First-principles data

When an O atom (of a hydroxyl; neighbours Ga at 1.85 Å (which has 4 O), In at 2.11 Å (6 O); H at 1.003 Å; 1.0 Å from the defect) at interstitial H (charge +1; as a hydroxyl; nearest metals Ga at 2.5 Å, Ga at 2.5 Å, In at 2.6 Å, Ga at 2.9 Å and Ga at 3.3 Å) in amorphous mixed oxide of indium, gallium and zinc in the atomic proportions 1:2:1 (1 eV broadening, energy scale calibrated to ZnO's measured peak) is calculated with r²SCAN with a full core hole (remark: not checked against measurements; a learned potential made the glass), the peak cross-section of the O K-edge absorption (1st of 3 peaks) is 0.70 Mb, the peak cross-section of the O K-edge absorption (2nd of 3 peaks) is 1.89 Mb and the peak cross-section of the O K-edge absorption (3rd of 3 peaks) is 0.49 Mb.

We ran LAK with a full core hole on r²SCAN geometries on an O atom (neighbours Ga at 1.91 Å (which has 4 O), Zn at 2.07 Å (4 O), Zn at 2.09 Å (4 O), Zn at 2.12 Å (4 O)) in amorphous InGaZnO4 with a low mass density of 4.75 g cm⁻³ (defect-free, quenched sample 1, 1 eV broadening, energy scale calibrated to ZnO's measured peak) (remark: not checked against measurements; a learned potential made the glass) and found that its peak cross-section of the O K-edge absorption (1st of 2 peaks) is 1.22 Mb and its peak cross-section of the O K-edge absorption (2nd of 2 peaks) is 0.72 Mb.

When an O atom (neighbours Ga at 1.84 Å (which has 4 O), In at 2.15 Å (5 O), In at 2.18 Å (6 O)) in amorphous In-Ga oxide (In:Ga = 1:1) (defect-free, quenched sample 3, 1 eV broadening, energy scale calibrated to ZnO's measured peak) is calculated with LAK with a full core hole on r²SCAN geometries (remark: not checked against measurements; a learned potential made the glass), the peak cross-section of the O K-edge absorption (1st of 3 peaks) is 0.94 Mb, the peak cross-section of the O K-edge absorption (2nd of 3 peaks) is 0.76 Mb and the peak cross-section of the O K-edge absorption (3rd of 3 peaks) is 0.74 Mb.

When an O atom (neighbours Ga at 1.80 Å (which has 4 O), Ga at 1.85 Å (4 O), Zn at 2.06 Å (4 O); 3.22 Å from the defect) at an O vacancy (charge +2; the missing O was bonded to 2 Ga and 1 Zn; nearest metals Ga at 1.8 Å, Zn at 2.0 Å, Ga at 2.7 Å, Zn at 3.0 Å and Zn at 3.5 Å) in amorphous mixed oxide of indium, gallium and zinc in the atomic proportions 1:3:6 (1 eV broadening, energy scale calibrated to ZnO's measured peak) is calculated with r²SCAN with half a core hole (remark: not checked against measurements; a learned potential made the glass; includes a lasting rearrangement of the glass), the peak cross-section of the O K-edge absorption (1st of 2 peaks) is 1.22 Mb and the peak cross-section of the O K-edge absorption (2nd of 2 peaks) is 0.83 Mb.

We ran r²SCAN with a full core hole on an O atom (neighbours In at 2.15 Å (which has 6 O), In at 2.22 Å (6 O), In at 2.26 Å (6 O), In at 2.34 Å (5 O); 3.87 Å from the defect) at an O vacancy (charge +2; the missing O was bonded to 3 In and 1 Zn; nearest metals In at 2.5 Å, In at 2.5 Å, In at 2.6 Å, Zn at 2.7 Å and In at 3.3 Å) in amorphous mixed oxide of indium, gallium and zinc in the atomic proportions 10:1:1 (1 eV broadening, energy scale calibrated to ZnO's measured peak) (remark: not checked against measurements; a learned potential made the glass) and found that its peak cross-section of the O K-edge absorption (1st of 3 peaks) is 1.30 Mb, its peak cross-section of the O K-edge absorption (2nd of 3 peaks) is 0.78 Mb and its peak cross-section of the O K-edge absorption (3rd of 3 peaks) is 0.38 Mb.

When an O atom (neighbours Ga at 1.82 Å (which has 4 O), Zn at 1.87 Å (4 O), Ga at 1.88 Å (3 O); 3.06 Å from the defect) at an O vacancy (charge 0; the missing O was bonded to 3 Ga; nearest metals Ga at 1.4 Å, Ga at 1.7 Å, Ga at 1.9 Å, Zn at 3.5 Å and Zn at 3.5 Å) in amorphous mixed oxide of indium, gallium and zinc in the atomic proportions 1:3:2 (1 eV broadening, energy scale calibrated to ZnO's measured peak) is calculated with r²SCAN with a full core hole (remark: not checked against measurements; a learned potential made the glass), the peak cross-section of the O K-edge absorption (1st of 3 peaks) is 1.10 Mb, the peak cross-section of the O K-edge absorption (2nd of 3 peaks) is 1.11 Mb and the peak cross-section of the O K-edge absorption (3rd of 3 peaks) is 0.52 Mb.

We ran LAK with a full core hole on r²SCAN geometries on an O atom (neighbours Zn at 1.94 Å (which has 4 O), Zn at 2.06 Å (4 O), Zn at 2.16 Å (5 O), Zn at 2.19 Å (5 O), In at 2.36 Å (6 O)) in amorphous ternary oxide containing indium and zinc in a mole ratio of 1 to 1 (defect-free, quenched sample 3, 1 eV broadening, energy scale calibrated to ZnO's measured peak) (remark: not checked against measurements; a learned potential made the glass) and found that its peak cross-section of the O K-edge absorption (1st of 4 peaks) is 1.07 Mb, its peak cross-section of the O K-edge absorption (2nd of 4 peaks) is 0.70 Mb, its peak cross-section of the O K-edge absorption (3rd of 4 peaks) is 0.38 Mb and its peak cross-section of the O K-edge absorption (4th of 4 peaks) is 0.35 Mb.

When an O atom (of a hydroxyl; neighbours Ga at 1.91 Å (which has 5 O), Ga at 1.95 Å (5 O); H at 0.978 Å; 0.98 Å from the defect) at interstitial H (charge +1; as a hydroxyl; nearest metals Ga at 2.4 Å, In at 2.5 Å, Ga at 2.5 Å, In at 2.6 Å and In at 3.3 Å) in amorphous ternary oxide containing indium and gallium in a mole ratio of 3 to 1 (1 eV broadening, energy scale calibrated to ZnO's measured peak) is calculated with r²SCAN with half a core hole (remark: not checked against measurements; a learned potential made the glass), the peak cross-section of the O K-edge absorption (1st of 4 peaks) is 1.07 Mb, the peak cross-section of the O K-edge absorption (2nd of 4 peaks) is 1.39 Mb, the peak cross-section of the O K-edge absorption (3rd of 4 peaks) is 0.87 Mb and the peak cross-section of the O K-edge absorption (4th of 4 peaks) is 0.59 Mb.

We ran LAK with a full core hole on r²SCAN geometries on an O atom (neighbours Ga at 1.87 Å (which has 4 O), Ga at 1.98 Å (5 O), Zn at 2.05 Å (5 O)) in amorphous In-Ga-Zn oxide (In:Ga:Zn = 2:1:2) (defect-free, quenched sample 2, 1 eV broadening, energy scale calibrated to ZnO's measured peak) (remark: not checked against measurements; a learned potential made the glass) and found that its peak cross-section of the O K-edge absorption (1st of 2 peaks) is 1.53 Mb and its peak cross-section of the O K-edge absorption (2nd of 2 peaks) is 0.49 Mb.

We ran LAK with a full core hole on r²SCAN geometries on an O atom (neighbours In at 2.07 Å (which has 5 O), In at 2.15 Å (6 O), In at 2.17 Å (5 O)) in amorphous mixed oxide of indium, gallium and zinc in the atomic proportions 2:1:1 (defect-free, quenched sample 2, 1 eV broadening, energy scale calibrated to ZnO's measured peak) (remark: not checked against measurements; a learned potential made the glass) and found that its peak cross-section of the O K-edge absorption (1st of 3 peaks) is 0.91 Mb, its peak cross-section of the O K-edge absorption (2nd of 3 peaks) is 0.79 Mb and its peak cross-section of the O K-edge absorption (3rd of 3 peaks) is 0.39 Mb.

We ran r²SCAN with half a core hole on an O atom (neighbours Zn at 1.87 Å (which has 4 O), Zn at 1.89 Å (4 O), Zn at 1.89 Å (5 O); 1.98 Å from the defect) at an O vacancy (charge +2; the missing O was bonded to 1 Ga and 3 Zn; nearest metals Zn at 1.8 Å, Zn at 2.3 Å, Zn at 2.3 Å, Ga at 2.3 Å and Ga at 3.2 Å) in amorphous In-Ga-Zn oxide (In:Ga:Zn = 1:1:4) (1 eV broadening, energy scale calibrated to ZnO's measured peak) (remark: not checked against measurements; a learned potential made the glass; includes a lasting rearrangement of the glass) and found that its peak cross-section of the O K-edge absorption (1st of 3 peaks) is 1.08 Mb, its peak cross-section of the O K-edge absorption (2nd of 3 peaks) is 0.59 Mb and its peak cross-section of the O K-edge absorption (3rd of 3 peaks) is 0.40 Mb.

We ran r²SCAN with a full core hole on an O atom (neighbours Ga at 1.85 Å (which has 4 O), Zn at 1.94 Å (4 O), In at 2.06 Å (5 O)) in amorphous mixed oxide of indium, gallium and zinc in the atomic proportions 3:1:2 (defect-free, quenched sample 3, 1 eV broadening, energy scale calibrated to ZnO's measured peak) (remark: not checked against measurements; a learned potential made the glass) and found that its peak cross-section of the O K-edge absorption (1st of 3 peaks) is 1.00 Mb, its peak cross-section of the O K-edge absorption (2nd of 3 peaks) is 1.06 Mb and its peak cross-section of the O K-edge absorption (3rd of 3 peaks) is 0.39 Mb.